Computed values

[DFT-r2SCAN] Mo2NiP (P21/m, no. 11): B0 = 255 GPa
[r²SCAN+rVV10] AlOI (Pca21, no. 29): ρ = 4.16 g/cm^3, energy relative to the most stable decomposition products = 82 meV atom⁻¹, cohesive energy of the solid = 4.79 eV/atom
[r²SCAN+rVV10] Sr4In2N (I41/amd, no. 141): elongation of the Wulff shape = 1.13, equilibrium morphology flatness = 1, percentage area of the main crystallographic form in the equilibrium habit = 30 %, weighted surface energy γ̄ (Wulff shape) = 0.75 J m⁻², energy of formation for a particle 5 nanometres in size = -0.497 eV/atom, sphericity Ψ of the equilibrium particle shape = 0.96
[vdW-DF3-opt2] In3Se4 (P-3m1, no. 164): barrier height for layer gliding = 3.20 meV Å⁻², energy barrier for interlayer sliding at the more resistant gap if two exist = 3.20 meV Å⁻²
[r²SCAN+rVV10] Sc2Ti3Si4(001) surface (P21/c, no. 14): surface energy σ = 2.23 J m⁻²
[r²SCAN+rVV10, against HSE06's band edges] PbZrO4 (I41/a, no. 88), H_i: energy separation between the deepest defect level and the nearest band edge = 0.31 eV, position of the defect's donor level below E_CBM = 0.31 eV, acceptor energy level EA measured from the top of the valence band = 2.72 eV, H⁺ interstitial formation energy at the valence band edge = -1.74 eV
[DFT-r2SCAN] Sc3GeN2 (P63/mmc, no. 194), Cl_i (remark: with one Ge atom pushed out of its site, with the framework broken): single-atom chlorine binding energy in the host = -0.66 eV
[r²SCAN+U] Nb3VO8 (Cm, no. 8): magnetic moment per atom = 0.25 Bohr magnetons per atom